DFT results

amorphous Al2O3 with 7.2 OH per nm², surface Al atom (bonded to 5 O, and to O of the adsorbate; 1.9 Å below the adsorbate-free surface's top heavy atom) beside intact adsorbed acetylacetone (enol), coverage 0.90 per nm² by HSE06 ΔSCF on r²SCAN+rVV10 geometries (remark: one small patch, and a learned potential made the glass; the surface is metastable, as it has a lower form; its calibration, in a metal, may not carry over) → binding energy Eb of the aluminum 2p3/2 level with respect to the vacuum level of the surface without adsorbates (calibrated to one measured line) 79.93 eV